DFT results

alpha-quartz SiO2 (space group P3221), Mg–vacancy complex (Mg_{Si}–V_{O}), net magnetization 1 μB (q = +1), 0 μB (q = 0) by DD-r²SCAN → generalised configuration coordinate offset ΔQ between the +1 and 0 charge states 2.59 amu^½ Å, maximum ionic displacement between the +1 and 0 charge states 0.24 Å
alpha-Al2O3, Ta in an interstitial position, μ_tot(q = -1) = 2 μB, μ_tot(q = -2) = 1 μB, q = -2 in a metastable atomic configuration by HSE06 (remark: one charge is never the lowest (negative U); the spin is unsure) → generalised configuration coordinate offset ΔQ between the -1 and -2 charge states 1.67 amu^½ Å, maximum ionic displacement between the -1 and -2 charge states 0.14 Å